First-principles data

Task: estimate the DFT-LDA result for the (100) surface of ordered ZrSi<sub>0.5</sub>Ge<sub>0.5</sub> (space group Pmn2<sub>1</sub>) (7.6 Å film).
Answer: density of electronic states g(E) within roughly 0.2 eV on either side of the Fermi level 0.500 states/eV per atom

Q: What does GGA-PBE give for the (100) surface of VRuN (space group I-4m2) (8.1 Å film)?
A: The density of electronic states g(E) within roughly 0.2 eV on either side of the Fermi level is 0.734 states/eV per atom.

Task: estimate the GGA-PBE result for Ta2VC3 (space group P-3m1).
Answer: density of electronic states g(E) within roughly 0.2 eV on either side of the Fermi level 0.408 states/eV per atom, isotropic shear modulus μ (Hill approximation) 205.8 GPa, Young's modulus E in the Hill approximation 505.8 GPa, C<sub>11</sub> 575.6 GPa, C<sub>12</sub> 156.8 GPa and C<sub>13</sub> 200.3 GPa

Task: estimate the DFT-LDA result for the (100) surface of TiIrO<sub>4</sub> (space group Cmmm) (6.4 Å film).
Answer: density of electronic states g(E) within roughly 0.2 eV on either side of the Fermi level 0.480 states/eV per atom

Q: What does GGA-PBEsol give for the (11-20) surface of rhombohedral MoB<sub>2</sub> (7.5 Å film)?
A: The density of electronic states g(E) within roughly 0.2 eV on either side of the Fermi level is 0.442 states/eV per atom.

Task: estimate the GGA-PBE result for the (100) surface of LaPd<sub>2</sub>Sb<sub>2</sub> (space group P4/nmm) (4.6 Å film).
Answer: density of electronic states g(E) within roughly 0.2 eV on either side of the Fermi level 0.545 states/eV per atom

Q: What does r²SCAN give for the (100) surface of Hf<sub>3</sub>CN<sub>2</sub> (space group C2/m) (9.7 Å film)?
A: The density of electronic states g(E) within roughly 0.2 eV on either side of the Fermi level is 0.413 states/eV per atom.

Q: What does DFT-LDA give for the (100) surface of PtCu<sub>3</sub> (space group P2/m) (4.2 Å film)?
A: The density of electronic states g(E) within roughly 0.2 eV on either side of the Fermi level is 0.708 states/eV per atom.

Task: estimate the r2SCAN+D3(BJ) result for a sheet of WReS4 (space group C2/m) (1 layer).
Answer: density of electronic states g(E) within roughly 0.2 eV on either side of the Fermi level 0.519 states/eV per atom

Q: What does DFT-LDA give for WMoN (space group I4<sub>1</sub>md)?
A: The density of electronic states g(E) within roughly 0.2 eV on either side of the Fermi level is 0.633 states/eV per atom.

Task: estimate the GGA-PBEsol result for FeCo<sub>2</sub>Pt (space group Pmmm).
Answer: density of electronic states g(E) within roughly 0.2 eV on either side of the Fermi level 0.989 states/eV per atom, mean Fermi speed 2.973 10⁵ m/s, spin polarization around the Fermi energy -54.40 % and maximum local spin moment 2.655 μ_B

Q: What does rev-vdW-DF2 give for the (0001) surface of hcp La (11.9 Å film)?
A: The density of electronic states g(E) within roughly 0.2 eV on either side of the Fermi level is 1.798 states/eV per atom.

Task: estimate the GGA-PBE result for the (001) surface of B27 FeB (4.0 Å film).
Answer: density of electronic states g(E) within roughly 0.2 eV on either side of the Fermi level 0.342 states/eV per atom, spin polarization around the Fermi energy -43.94 % and maximum local spin moment 2.507 μ_B

Task: estimate the GGA-PBEsol result for the (100) surface of orthorhombic Ag<sub>3</sub>Sn (9.6 Å film).
Answer: density of electronic states g(E) within roughly 0.2 eV on either side of the Fermi level 0.269 states/eV per atom

Q: What does GGA-PBEsol give for the (110) surface of rock-salt HfN (space group Fm-3m) (4.8 Å film) (remark: doubtful)?
A: The density of electronic states g(E) within roughly 0.2 eV on either side of the Fermi level is 0.647 states/eV per atom.

Q: What does GGA-PBEsol give for the (100) surface of GaSb (space group I-4m2) (11.1 Å film)?
A: The density of electronic states g(E) within roughly 0.2 eV on either side of the Fermi level is 0.344 states/eV per atom.